First-principles data

Hf4CN3 (P-3m1, trigonal), (10-10) slab, d_slab = 13.6 Å / hybrid DFT (HSE06) / electronic density of states near the Fermi level (within about 0.2 eV) 0.197 states/eV per atom
Pd2B (Pnnm, orthorhombic), (001) slab, d_slab = 4.7 Å / BEEF-vdW / electronic density of states near the Fermi level (within about 0.2 eV) 0.483 states/eV per atom